First-principles data

| Compound | Method | Result | measured |
|---|---|---|---|
| cubic La2O3 | HSE06+D3 | theoretical band gap 4.96 eV | La2O3 (C-form, Ia-3): optical gap 5.6 eV (film, onset of strong absorption, UV absorption edge) |
| eta-carbide-type Ti4Ni2O | RPBE | lattice constant a 11.427 Å | a = 11.3 Å (E9_3) |